DFT results

| formula | space group | case | experimental value | method | computed Eg [eV] |
|---|---|---|---|---|---|
| Sn₃ZnCs₂Se₈ | P2₁2₁2₁ | at the r2SCAN+rVV10 geometry | band gap 2.12 eV (orthorhombic) | r²SCAN0 | 2.9 |